Formula; Symmetry; Functional; Result
Ni9Ge4B2; I-42m; r²SCAN; "2p-projected electron count per B site in the occupied bands 2.7; mean energy of the filled boron 2p states measured from the Fermi level -5.45 eV"
K2NaRhBr6; P21/c; r2SCAN+rVV10; "3p-projected electron count per K site in the occupied bands 6.0; normalized first moment of the occupied K 3p projected density of states about the VBM -12.28 eV; 4d-projected electron count per Rh site in the occupied bands 7.8; normalized first moment of the occupied Rh 4d projected density of states about the VBM -1.88 eV; 4p-projected electron count per Br site in the occupied bands 5.5; normalized first moment of the occupied Br 4p projected density of states about the VBM -1.91 eV"
C19H14ClCuN3O; P-1; r2SCAN+rVV10; "2p-projected electron count per C site in the occupied bands 2.8; normalized first moment of the occupied C 2p projected density of states about the VBM -5.14 eV; 2p-projected electron count per O site in the occupied bands 4.6; normalized first moment of the occupied O 2p projected density of states about the VBM -4.43 eV; 3p-projected electron count per Cl site in the occupied bands 5.6; normalized first moment of the occupied Cl 3p projected density of states about the VBM -2.29 eV"
Zr4FeAl; P4/mcc; r²SCAN; "4d-projected electron count per Zr site in the occupied bands 3.1; mean energy of the filled zirconium 4d states measured from the Fermi level -1.34 eV; 3d-projected electron count per Fe site in the occupied bands 6.8; mean energy of the filled iron 3d states measured from the Fermi level -2.43 eV; 3p-projected electron count per Al site in the occupied bands 2.4; mean energy of the filled aluminum 3p states measured from the Fermi level -2.09 eV"
IrAl2; Cmcm; r²SCAN; "5d-projected electron count per Ir site in the occupied bands 8.2; mean energy of the filled iridium 5d states measured from the Fermi level -3.38 eV; 3p-projected electron count per Al site in the occupied bands 2.1; mean energy of the filled aluminum 3p states measured from the Fermi level -4.19 eV"
K2Na3InO4; Pnnm; r²SCAN; "3p-projected electron count per K site in the occupied bands 6.0; normalized first moment of the occupied K 3p projected density of states about the VBM -12.70 eV; 5s-projected electron count per In site in the occupied bands 0.8; normalized first moment of the occupied In 5s projected density of states about the VBM -5.25 eV; 5p-projected electron count per In site in the occupied bands 0.9; normalized first moment of the occupied In 5p projected density of states about the VBM -1.64 eV"
CsTl2WBr8; P2/m; r2SCAN+U+rVV10; "5p-projected electron count per Cs site in the occupied bands 6.0; mean energy of the filled cesium 5p states measured from the Fermi level -7.38 eV; 6s-projected electron count per Tl site in the occupied bands 1.8; mean energy of the filled thallium 6s states measured from the Fermi level -4.11 eV; 6p-projected electron count per Tl site in the occupied bands 1.0; 5d-projected electron count per W site in the occupied bands 4.4"
In3O2F5; Pnma; r²SCAN; "5s-projected electron count per In site in the occupied bands 0.5; normalized first moment of the occupied In 5s projected density of states about the VBM -5.29 eV; 5p-projected electron count per In site in the occupied bands 0.6; normalized first moment of the occupied In 5p projected density of states about the VBM -3.81 eV; 2p-projected electron count per O site in the occupied bands 4.9; normalized first moment of the occupied O 2p projected density of states about the VBM -1.73 eV"